crystal & symmetry & system & functional & remark & A(⁹¹Zr) principal value (smallest in magnitude) [MHz] & ⁹¹Zr hyperfine interaction tensor eigenvalue of second-largest magnitude [MHz] & largest-magnitude principal value of the ⁹¹Zr hyperfine tensor [MHz] \\
\hline
monoclinic HfO2 & P21/c & Ta on Hf's site next to Zr on Hf's site, charge 0, spin 1/2, about C1 symmetry, nucleus: Zr with 7 O at 2.04 to 2.28 Å, part of the defect, 3.4 Å from the atom with the most spin & HSE06 & hardly checked against measurements for such a metal; the isotropic part is numerically unsure by about 3 MHz; the isotropic part lacks core polarization & 2.88 & 3.32 & 4.58 \\
monoclinic ZrO2 & P21/c & Cl on O's site next to interstitial O, charge -2, spin 1/2, on the O site with 3 Zr at a mean 2.09 Å, about C1 symmetry, nucleus: Zr with 6 O at 2.11 to 2.28 Å and 1 Cl at 2.48 Å, with the most spin & HSE06 & hardly checked against measurements for such a metal; much of the isotropic part may be the PAW potential's error; the isotropic part is numerically unsure by about 3 MHz; the orbital term is left out, and may be large; the isotropic part lacks core polarization & 53.1 & 67.7 & 94.6 \\